* AgAs2Cl3Hg3 (C2/c, No. 15): r2SCAN+rVV10 E_f -0.5 eV per atom
* Al2Ca3N4 (P212121, No. 19): r2SCAN mh* along a 8.3 mₑ, hole effective mass along c 14 mₑ, effective hole mass parallel to b 16 mₑ